nitrogen substituting for oxygen in amorphous indium gallium zinc oxide (In:Ga:Zn = 2:1:1) (O site, bond lengths before defect formation: 1.84 Å to Ga, 1.86 Å to Zn, 2.14 Å to In, ε$_{F}$ at CBM, vs. ½N$_{2}$ and ½O$_{2}$) was studied in HISS (remark: a learned potential made the glass; not checked against measurements, and a related check on crystals missed; one site in one model; includes a lasting rearrangement of the glass), where its formation energy in charge state +1 equals 5.07 eV.
Within rev-vdW-DF2, CCCHCHCC* on Al/Ir-terminated IrAl(110) (remark: this method missed its lab check) is found to have a ΔE$_{form}$ (ref. CH$_{4}$(g) and H$_{2}$(g)) of 8.43 eV.
SiHOC(CH$_{3}$)(CHC(CH$_{3}$)(O)) on Ru(10$\bar{1}$1) was studied in RPBE//rev-vdW-DF2 (remark: the same calculation in rev-vdW-DF2 missed its lab check; some starts fell apart, so it may be short-lived), where its E$_{form}$ using CH$_{4}$, H$_{2}$O, SiH$_{4}$ and H$_{2}$ gases as references equals 4.63 eV.
CN adsorbed on Co(0001) was studied in r2SCAN+rVV10//rev-vdW-DF2 (remark: the same calculation in rev-vdW-DF2 missed its lab check), where its ΔE$_{form}$ with CH$_{4}$, NH$_{3}$ and H$_{2}$ gases as the energy reference equals 2.11 eV.
one added water molecule (whole or as two hydroxyls) in amorphous Ga-Zn oxide (Ga:Zn = 1:2) (at a site beside a void where it rests at charge 0 as two hydroxyls, with O bonded to Ga at 1.92 Å, Zn at 2.13 Å, Zn at 2.16 Å, and O bonded to Ga at 1.86 Å, Zn at 2.16 Å, Fermi level at the conduction band minimum, against water vapour) was studied in r2SCAN (remark: a learned potential made the glass; not checked against measurements, and a related check on crystals missed; without dispersion; one site in one model), where its formation energy in charge state 0 equals -1.09 eV.
Within DD-PBE0, an interstitial N2 molecule in amorphous In-Ga oxide (In:Ga = 1:2) (at a site beside a void where it rests at charge 0 as an N2 molecule, with N bonded to no metal, and N bonded to no metal, Fermi level at the conduction band minimum, against N2 gas) (remark: a learned potential made the glass; not checked against measurements; without dispersion; one site in one model) is found to have a formation energy in charge state 0 of 1.49 eV.
Within HSE06, substitutional Cl on the O site in amorphous In-Zn-O (In:Zn = 1:2) (O site with bond lengths of 2.02, 2.04 Å (O–Zn) and 2.09, 2.16 Å (O–In) before defect formation, ε$_{F}$ at the CBM, μ = ½E(Cl$_{2}$) and ½E(O$_{2}$)) (remark: a learned potential made the glass; not checked against measurements; one site in one model) is found to have a formation energy in charge state +1 of 1.43 eV and a formation energy in charge state -1 of 3.99 eV.
Ni(CH2CHCH2)(CH2CHCH) adsorbed on Ni(111) was studied in RPBE//rev-vdW-DF2 (remark: the same calculation in rev-vdW-DF2 missed its lab check), where its energy of formation from Ni(s), CH$_{4}$(g) and H$_{2}$(g) equals 7.50 eV.
Within optB88-vdW//rev-vdW-DF2, Ta(NH$_{3}$)I adsorbed on the N-terminated (10$\bar{1}$1) surface of ε-TaN (remark: the same calculation in rev-vdW-DF2 missed its lab check) is found to have a reaction energy to form it from solid tantalum and gaseous HI, NH$_{3}$ and H$_{2}$ of -2.88 eV.
cyclo-CCCH$_{2}$CHCHCCH$_{2}$CH_ads at the Rh(111) surface was studied in rev-vdW-DF2 (remark: this method missed its lab check), where its ΔE$_{form}$ (ref. CH$_{4}$(g) and H$_{2}$(g)) equals 7.53 eV.
O_i defect in amorphous In-Ga-Zn oxide, cation ratio In:Ga:Zn = 5:1:3 (at a site where it rests at charge 0 as a peroxide ion, with O bonded to In at 2.15 Å, In at 2.15 Å, Ga at 2.33 Å, and O bonded to Ga at 1.91 Å, In at 2.51 Å, Fermi level at the conduction band minimum, against ½O2) was studied in DD-PBE0 (remark: a learned potential made the glass; not checked against measurements, and a related check on crystals missed; one site in one model), where its formation energy in charge state 0 equals 0.80 eV and its formation energy in charge state -2 equals -1.25 eV.
fluorine substituting for oxygen in amorphous indium gallium zinc oxide (In:Ga:Zn = 1:2:1) (O site, d(O–Ga) = 1.82, 1.90 Å and d(O–In) = 2.20 Å in the pristine structure, E$_{F}$ = E$_{CBM}$, chemical potentials from ½F$_{2}$ and ½O$_{2}$) was studied in HISS (remark: a learned potential made the glass; not checked against measurements; one site in one model; the ion has left its site, so it's more like an interstitial near a neutral vacancy), where its formation energy in charge state -1 equals 0.42 eV.